ScInAl2N4 (#160) (biaxial ε∥ = +0.5%, (0001) plane) was studied in GGA-PBEsol, where its computed band gap Eg equals 1.6 eV.
Within GGA-PBEsol, LaAlO3 (Imma) is found to have a ΔEf of -3.4 eV atom⁻¹. In the lab, LaAlO3 (perovskite, R-3c) shows a formation enthalpy of -1801.6 kJ/mol (298 K).
Au2In (Cmc21) was studied in GGA-PBEsol, where its K0 equals 102 GPa.
Within PET-MAD-S 1.6 (machine-learned potential), In4Sn2TeS (#82) is found to have a K0 of 40 GPa.
Within DFT-LDA, MgC2 (#136) is found to have a computed band gap Eg of 2.2 eV.
BeCd3TeSe3 (#160) was studied in MACE-MPA-0+D3(BJ) (machine-learned potential), where its transverse elastic wave velocity in the polycrystal equals 1.713 km s⁻¹ and its θD^el equals 192.4 K.
ZrCu5P (P4/mmm) was studied in GGA-PBEsol, where its K0 equals 135 GPa.
Within r²SCAN, Ga2SiTe (#122) (ε_[001] = -2%, uniaxial) is found to have a mean transverse normal strain of 0.631 %.
Ba2Lu2O5 (#123) was studied in HSE, where its computed band gap Eg equals 3.4 eV.
Mg2Bi2O7 (#12) was studied in HSEsol (remark: doubtful), where its harmonic mean of the directional hole effective masses equals 1.331 m₀.
MnRhPtAl (F-43m) was studied in r²SCAN, where its ΔEf equals -0.9 eV atom⁻¹.
Zr2CrMnFe2 (#12) was studied in r²SCAN+rVV10 (remark: doubtful), where its volume per atom equals 15 Å3/atom.
wurtzite MgS (P63mc) (started as wurtzite) was studied in PET-OMAD-S (machine-learned potential), where its K0 equals 56 GPa. When MgS (Fm-3m) is measured, the bulk modulus is 78.9 GPa.
Within MACE-MPA-0 (machine-learned potential), Al5Ge3 (#1) is found to have a ΔEf of 0.1 eV atom⁻¹.
NaLi2ScP2 (#164) was studied in GGA-PBEsol, where its elastic modulus C33 equals 35.75 GPa, its elastic modulus C44 equals 45.62 GPa, its Poisson's ratio νH in the Hill approximation equals 0.111, its longitudinal sound velocity vl (polycrystalline) equals 6.166 km s⁻¹, its transverse elastic wave velocity in the polycrystal equals 4.078 km s⁻¹ and its θD^el equals 523.2 K.
Within r²SCAN, K2YO6Br (#225) is found to have a ΔEf of -1.4 eV atom⁻¹.
Within r²SCAN+SOC, Ga4SeSTe4 (#1) (remark: doubtful: it includes the strain energy of another functional's geometry) is found to have a ΔEf of -0.5 eV atom⁻¹.
BeCd3SeTe3 (#25) was studied in MS-PBEl, where its computed minimum direct energy gap equals 1.057 eV.
Mo6RuCu (#200) was studied in BLYP, where its D(E) averaged from about 0.2 eV below to about 0.2 eV above EF equals 1.101 states/eV per atom.
Within HSE, CsClF6 (#148) (biaxial ε∥ = -1.6%, (0001) plane) is found to have a computed minimum direct energy gap of 4.579 eV.
Within PET-OMAD-S (machine-learned potential), LaSi5 (#71) is found to have a ΔEf of -0.2 eV atom⁻¹.
Within GGA-PBEsol, Sc2In2AlN5 (#166) is found to have a lowest zone-centre optic mode frequency (negative when imaginary) of 94.26 cm^-1, an ε∞ (isotropic average) of 8.926, a κl,avg (300 K) of 8.188 W/(m K), a κL perpendicular to c at 300 K of 9.167 W/(m K), a lattice thermal conductivity κL along c at 300 K of 6.230 W/(m K) and a mean phonon thermal conductivity κph at 300 K, excluding phonon-isotope scattering of 8.195 W/(m K).
PtRuCuAl3 (#25) was studied in vdW-DF-cx, where its ΔEf equals -0.2 eV atom⁻¹.
Within OFR2, SrPtAs2 (#10) is found to have a ΔEf of -0.9 eV atom⁻¹.
HfPb2GeO8 (#44) was studied in GGA-PBEsol (remark: doubtful: the gap is so narrow that the bands may be inverted), where its electron band mass equals 0.16 m₀.
V2Ni2PtPd (Pmm2) (-1.5% biaxial strain in the (100) plane) was studied in HSE, where its lowest zone-centre optic mode frequency (negative when imaginary) equals 76.80 cm^-1.
Within GGA-PBEsol, B2S3 (#36) (ε_[100] = +0.5%, uniaxial) is found to have a computed minimum direct energy gap of 1.840 eV.
RbMgTeI (#156) was studied in GGA-PBEsol, where its directionally averaged long-wavelength refractive index equals 2.045 and its birefringence Δn (ne − no) equals -0.090.
ZnGa3Ge4 (#44) was studied in DFT-LDA, where its D(E) averaged from about 0.2 eV below to about 0.2 eV above EF equals 0.383 states/eV per atom.
CaAgO2 (#12) was studied in BEEF-vdW, where its volume per atom equals 14 Å3/atom.
Within GGA-PBEsol, CsOsF6 (R-3m) (remark: doubtful) is found to have a harmonic mean of the directional hole effective masses of 9.200 m₀.
Within r²SCAN, BeCdSe2 (Pmn21) is found to have a ΔEf of -0.8 eV atom⁻¹.